First-principles data

A defect pair of a substitutional magnesium impurity at the indium site and the fluorine interstitial in bixbyite In2O3 (space group Ia-3) (charge -1, spin 1/2, on the In site with 6 O at a mean 2.18 Å, about C1 symmetry, nucleus: In with 6 O at 2.12 to 2.25 Å, 3.52 Å from the atom with the most spin) was studied in PBEsol on HSE06 geometries (remark: a lower, rearranged state exists), where its ¹¹⁵In nuclear quadrupole coupling constant equals 119 MHz and its net unpaired spin inside the atomic Voronoi polyhedron equals -0.001 electrons.